Simulation summary

Formula; Symmetry; Theory; Relative energy (fluorite-type polymorph taken as zero) [meV atom⁻¹]
HfO2; P42/nmc; BLYP; -49.31
anatase-type zirconia; -; PBE; -61.22